Computed values

MACE-MPA-0 (machine-learned potential) gives Hf₃TaCN₃ in P4/mmm, #123 a Voigt–Reuss–Hill shear modulus of 152.3 GPa, an E_VRH of 392.5 GPa, a c11 of 518.3 GPa, a c12 of 247.3 GPa, a c13 of 177.6 GPa and a c33 of 539.0 GPa. DFT-PBEsol predicts that KMg4P3 in R-3m has an electron band mass of 0.36 m_e. BLYP predicts that Ba₂CoIr₃As₄ in C222, #21 has a computed band gap of 0.0 eV. DFT-HSE06 gives HgSnAsSb in R3m, #160 a DOS near E_F (about ±0.2 eV) of 0.037 states/eV per atom.